DFT results

DFT-HSE06 run on missing oxygen atom in a low-density amorphous InGaZnO4 network of 5.24 g/cm³, over 32 sampled electron-trap-capable sites, E_C − E_F = 0 eV (remark: a learned potential made the glass; not checked against measurements) finished: site fraction with stable q = 0 = 66 %, site fraction with stable q = +2 = 34 %
DFT-HSE06 run on an O vacancy in amorphous In-Ga-Zn oxide (In:Ga:Zn = 1:4:1), 32 sampled sites that can trap electrons, Fermi level at the conduction band minimum (remark: a learned potential made the glass; not checked against measurements) finished: site fraction with stable q = 0 = 62 %, site fraction with stable q = +2 = 38 %